Task: estimate the LDA result for NiAsP in Pca21 (remark: doubtful: it includes the strain energy of another functional's geometry).
Answer: heat of formation -0.35 eV atom⁻¹

Q: What does rev-vdW-DF2 give for Na<sub>3</sub>AsS<sub>4</sub> in No. 114 (remark: doubtful: it includes the strain energy of another functional's geometry)?
A: The heat of formation is -0.86 eV atom⁻¹.

Q: What does PBE give for Ti<sub>4</sub>VCN<sub>4</sub> in No. 71 (remark: doubtful: it includes the strain energy of another functional's geometry)?
A: The heat of formation is -1.43 eV atom⁻¹.

Task: estimate the MACE-MPA-0 (machine-learned potential) result for Mg<sub>2</sub>Zn<sub>2</sub>SnGe<sub>3</sub>O<sub>12</sub> in No. 146.
Answer: heat of formation -1.97 eV atom⁻¹

Task: estimate the MACE-MPA-0+D3(BJ) (machine-learned potential) result for YScAlN<sub>3</sub> in No. 156.
Answer: heat of formation -1.65 eV atom⁻¹

Task: estimate the PET-MAD-S 1.6+D3(BJ) (machine-learned potential) result for In<sub>4</sub>AlP<sub>3</sub>Sb<sub>2</sub> in No. 160.
Answer: heat of formation -0.28 eV atom⁻¹

Q: What does PBE give for a sheet of GeSb2SeTe3 in R3m (1 layer) (remark: doubtful: it includes the strain energy of another functional's geometry)?
A: The heat of formation is -0.18 eV atom⁻¹.

Task: estimate the SCAN result for pyrite-type RuSe<sub>2</sub> (remark: doubtful: it includes the strain energy of another functional's geometry).
Answer: heat of formation -0.50 eV atom⁻¹
Experimentally, it has a formation enthalpy of -175.3 kJ/mol (298.15 K, weighted average of second- and third-law evaluations, selenium vapour pressure).

Q: What does PET-MAD-S 1.6 (machine-learned potential) give for Zr<sub>3</sub>WRu<sub>2</sub>Si<sub>3</sub> in No. 38?
A: The heat of formation is -0.88 eV atom⁻¹.

Task: estimate the LDA result for SrLi<sub>4</sub>CTe in No. 160.
Answer: heat of formation -0.27 eV atom⁻¹

Task: estimate the PBEsol result for Ga<sub>3</sub>AlP<sub>3</sub>As in No. 160.
Answer: heat of formation -0.41 eV atom⁻¹

Task: estimate the LAK result for Sr<sub>2</sub>ZrRuO<sub>6</sub> in No. 87 (remark: doubtful: it includes the strain energy of another functional's geometry).
Answer: heat of formation -2.90 eV atom⁻¹

Q: What does PBE+D3(BJ) give for 1T-TiSe<sub>2</sub>?
A: The heat of formation is -1.12 eV atom⁻¹.

Q: What does PBE give for Y<sub>2</sub>ScInN<sub>4</sub> in No. 160 (remark: doubtful: it includes the strain energy of another functional's geometry)?
A: The heat of formation is -1.23 eV atom⁻¹.

Q: What does r2SCAN give for Y2Sc3InAl2N8 in Pm (remark: doubtful: it includes the strain energy of another functional's geometry)?
A: The heat of formation is -1.55 eV atom⁻¹.

Q: What does LDA give for Fe<sub>2</sub>Ni<sub>3</sub> in No. 12?
A: The heat of formation is -0.01 eV atom⁻¹.

Q: What does PBE give for PtPdSi<sub>2</sub> in No. 31 (remark: doubtful: it includes the strain energy of another functional's geometry)?
A: The heat of formation is -0.58 eV atom⁻¹.

Q: What does AM05 give for In<sub>3</sub>Ga<sub>2</sub>AlP<sub>6</sub> in No. 5 (remark: doubtful: it includes the strain energy of another functional's geometry)?
A: The heat of formation is -0.31 eV atom⁻¹.

Task: estimate the PET-OMat-S+D3(BJ) (machine-learned potential) result for InGaSe<sub>2</sub> in No. 156.
Answer: heat of formation -0.50 eV atom⁻¹

Q: What does SevenNet-l3i5 (machine-learned potential) give for MgInGaO4 in Imma?
A: The heat of formation is -1.97 eV atom⁻¹.

Q: What does rev-vdW-DF2 give for a sheet of alpha-GeSe in Pnma (1 layer)?
A: The heat of formation is -0.13 eV atom⁻¹.

Task: estimate the r2SCAN+rVV10 result for Ta<sub>2</sub>MoReS<sub>4</sub>Te<sub>4</sub> in No. 6 (remark: doubtful: it includes the strain energy of another functional's geometry).
Answer: heat of formation -0.69 eV atom⁻¹

Q: What does PET-OMat-S (machine-learned potential) give for TiGeSi in No. 43?
A: The heat of formation is -0.46 eV atom⁻¹.

Q: What does PBE give for Na4SeSO8 in F222?
A: The heat of formation is -1.59 eV atom⁻¹.

Q: What does PET-OMAD-S (machine-learned potential) give for a two-dimensional crystal of BiSb<sub>3</sub>Se<sub>2</sub>Te<sub>4</sub>?
A: The heat of formation is -0.19 eV atom⁻¹.

Task: estimate the r2SCAN result for Sr3SnTi2O9 in Cmmm (remark: doubtful: it includes the strain energy of another functional's geometry).
Answer: heat of formation -3.15 eV atom⁻¹

Q: What does LAK give for Zr<sub>3</sub>NbW<sub>2</sub>N<sub>6</sub> in No. 8 (remark: doubtful: it includes the strain energy of another functional's geometry)?
A: The heat of formation is -0.96 eV atom⁻¹.

Task: estimate the MACE-MPA-0 (machine-learned potential) result for SnCuO<sub>2</sub> in No. 99 (remark: doubtful: it includes the strain energy of another functional's geometry).
Answer: heat of formation -0.94 eV atom⁻¹

Q: What does PBEsol give for TaS<sub>4</sub> in No. 124?
A: The heat of formation is -0.65 eV atom⁻¹.

Task: estimate the SCAN result for Sr<sub>2</sub>HfTiO<sub>6</sub> in No. 87 (remark: doubtful: it includes the strain energy of another functional's geometry).
Answer: heat of formation -3.64 eV atom⁻¹

Task: estimate the PBEsol+D3(BJ) result for NaLiGeTeO<sub>6</sub> in No. 146 (remark: doubtful: it includes the strain energy of another functional's geometry).
Answer: heat of formation -1.71 eV atom⁻¹

Q: What does PBEsol+D3 give for LiNa2AgO2 in C2/c?
A: The heat of formation is -1.16 eV atom⁻¹.